Simulation summary

Al2PAs [P-4m2]
functional: PBE+D3(BJ)
remark: without LO-TO splitting
highest-frequency Γ mode without LO–TO splitting: 422 cm-1

Cu2ScGaO4 [P-3m1]
functional: r2SCAN
arithmetic mean of the Voigt and Reuss shear moduli: 53.56 GPa
VRH Young's modulus: 144.5 GPa
elastic tensor component C11: 229.3 GPa
elastic tensor component C12: 85.83 GPa
elastic tensor component C13: 107.9 GPa

RuIr2NbO8 [Cmm2], (001) in-plane biaxial strain of +1%, no out-of-plane cell relaxation
functional: PBEsol
DOS near EF (about ±0.4 eV): 0.444 states/eV per atom
total energy per atom referenced to zero strain: 3.385 meV/atom
avg. in-plane stress (+ = tension): 5.377 GPa

Pb3ZrTi2O9 [Cmmm], under 4.5 GPa
functional: PBEsol
atomic volume: 12.5 Å3/atom

LaAl2N3 [P-3m1]
functional: PBEsol
K0: 171 GPa

Ag3Cu3Sn2 [Pmm2], -1.5% biaxial strain parallel to (100)
functional: LDA
atomic volume: 15.4 Å3/atom

IrPt [C2/m], under 2 GPa
functional: PBE
longest Pt–neighbour distance in the first coordination sphere: 2.804 Å
volume change: -0.666 %

Zn3STe2 [C222], +1.2% biaxial strain in the (001) plane
functional: Stillinger-Weber (force field)
atomic volume: 25.7 Å3/atom

Cd2ZnTe3 [P3m1]
functional: MACE-MPA-0 (machine-learned potential)
arithmetic mean of the Voigt and Reuss shear moduli: 13.64 GPa
VRH Young's modulus: 36.44 GPa
elastic tensor component C11: 58.20 GPa
elastic tensor component C12: 27.12 GPa
elastic tensor component C13: 23.30 GPa
elastic tensor component C33: 69.27 GPa

Ga3AlN4 [Pm], -0.75% biaxial strain parallel to (001)
functional: PET-MAD-S 1.6 (machine-learned potential)
total energy per atom referenced to zero strain: 1.603 meV/atom
avg. in-plane stress (+ = tension): -3.066 GPa

Na2MoO4 [Fd-3m], -1% axial strain in the [001] direction
functional: HSE06@PBE
theoretical minimum direct energy gap: 6.359 eV
measured: unstrained Na2MoO4 (Fd-3m): optical gap = 4.57 eV (absorption edge from [F(R)hv]^2 plot, UV-Vis diffuse reflectance)

NaLaHf2O6 [Fm-3m], under 12 GPa
functional: PBE
K0: 216 GPa